{"formula": "monoclinic HfO2", "sg": "P21/c", "case": "Al on Hf's site next to interstitial Cu, charge -2", "xc": "r2SCAN meta-GGA", "Bader charge of Hf (one atom 4.0 Å from the defect's centre) [e]": 2.57, "Bader charge of O (one atom 4.1 Å from the defect's centre) [e]": -1.36, "Bader charge of O (one atom 5.6 Å from the defect's centre) [e]": -1.30, "Bader charge of Hf (one atom 5.7 Å from the defect's centre) [e]": 2.63, "Bader charge of Hf (one atom 5.9 Å from the defect's centre) [e]": 2.64}